We ran PBEsol on LaMg3 (P63/mmc) and found that its heat of formation is -0.08 eV/atom. Experimentally, LaMg3 (DO3, Fm-3m) has a formation enthalpy of -51.7 kJ/mol.

We ran PBEsol on RbKLi2Se2 (P4mm) (ε_biax = -1.5% in the (110) plane) and found that its static relative permittivity is 8.2.